Calculated properties

| formula | system | theory | remark | per-cell infrared absorption intensity for light polarized normal to the surface [km/mol] |
|---|---|---|---|---|
| SiO2(101) (α-cristobalite, 4.9 single silanols/nm²) | band of the umbrella of CH3 bonded to Al (2 modes per cell) at the reacting site after the step Hf-O-H* + AlMe3 → Hf-O-AlMe2* + CH4 (earlier: HfCl4 binds at O-H and loses Cl as HCl, then H2O replaces the grafted group's Cl with OH, releasing HCl (three times)), cell area 1.6 nm² | DFT-PBEsol | not checked against measurements; the product may have lower forms | 32 |